Formula, Space group, Theory, Volume [Å3/atom]
C1 Lu1 Rh3, Pm-3m, r²SCAN, 14.0
TiFeAl, Cmcm, r²SCAN, 14.3